Computed values

crystal & space group & functional & result \\
\hline
Ca$_{2}$AuSn & P4/mmm & r2SCAN & elastic constant C$_{11}$ 76.1 GPa; elastic constant C$_{12}$ 32.4 GPa; elastic constant C$_{13}$ 34.9 GPa; elastic constant C$_{33}$ 86.5 GPa; elastic constant C$_{44}$ 32.6 GPa; elastic constant C$_{66}$ 22.6 GPa \\
C$_{12}$H$_{8}$CoN$_{2}$O$_{6}$ & C2/c & r2SCAN+rVV10 & effective mass of electrons in the layer plane 5.5 m_e; m$_{e}$* (DOS) 7.9 m_e; effective density of states at the conduction band edge at 300 K 5.6e+20 cm^-3; gap to the next-higher conduction band in the same spin channel 0.00 eV; valence band DOS mass 22 m_e; effective DOS N$_{v}$ (T = 300 K) 2.5e+21 cm^-3 \\
Ba$_{4}$YCo$_{3}$O$_{12}$ & Cm & r2SCAN+U & m$_{e}$* (DOS) 8.5 m_e; effective density of states at the conduction band edge at 300 K 6.2e+20 cm^-3; gap to the next-higher conduction band in the same spin channel 0.21 eV; energy separation to the opposite-spin conduction band minimum 0.81 eV; effective mass (holes) 4.2 m_e; valence band DOS mass 4.5 m_e \\
Ti$_{2}$IBrCl$_{2}$ & Pmn2$_{1}$ & HSE06 & calculated E$_{gap}$ 2.59 eV \\
zirconium monoboride & R-3m & r2SCAN & bulk elastic modulus 157 GPa \\
TiSbS$_{2}$ & R-3m & r2SCAN & mean Bader charge on titanium atoms 1.74 e; mean Bader charge on antimony atoms 0.41 e; mean Bader charge on sulfur atoms -1.07 e \\
PtAu$_{5}$Zn$_{6}$ & Immm & r2SCAN & elastic constant C$_{44}$ 55.4 GPa; elastic constant C$_{55}$ 1.5 GPa; elastic constant C$_{66}$ 53.5 GPa \\
ordered CsSe$_{0.5}$S$_{0.5}$ & P2$_{1}$/c & r2SCAN+rVV10 & 5p orbital population per Cs atom (occupied states) 6.0; occupied Cs 5p band centre relative to the VBM -8.67 eV; 4p orbital population per Se atom (occupied states) 4.7; occupied Se 4p band centre relative to the VBM -1.77 eV; 3p orbital population per S atom (occupied states) 4.9; occupied S 3p band centre relative to the VBM -1.94 eV \\